transition-state theory on optB88-vdW//r2SCAN+rVV10 predicts that the reaction MoO2Cl2 → MoO2Cl* + Cl* at a full inhibitor layer of butanethiol (bound by BuSH + OH* → C4H9S* + H2O; 3.8 per nm²) on hydroxylated monoclinic HfO2(-111), with 2.3 terminal OH and 2.3 bridging OH per nm² (1.31 nm² cell, gas at 10 Pa) (remark: not checked against measurements; from a constrained structure, not a true saddle; the top may be a constrained point on the way into the layer; the top of the way in, as none of the reaction's own was located; with estimated vibrations) has a log10[k(400 °C)/s⁻¹] for the adsorbed precursor state reacting of 7.7.